Calculated properties

Formula & Space group & Functional & Result \\
\hline
YAu3Si2 & C2/m & DFT-r2SCAN & states at the Fermi level per eV per atom of its element (Y 4d) 0.48; states at the Fermi level per eV per atom of its element (Au 5d) 0.11; states at the Fermi level per eV per atom of its element (Si 3p) 0.40 \\
HgGeF6 & R-3 & DFT-r2SCAN & electrons per atom (filled shells, F 2p) 5.6; band centre from the valence band top (filled shells, F 2p) -2.14 eV \\
CaRh2Zn9 & I4_1/amd & DFT-r2SCAN & absorption of a small sphere in water (400 to 700 nm) 18 μm²/μm³; absorption of a small sphere in water (700 to 1350 nm) 4.0 μm²/μm³ \\
AcCoNbO6 & C2 & DFT-HSE06 & computed least direct gap 3.16 eV; computed band gap with spin-orbit coupling 3.04 eV \\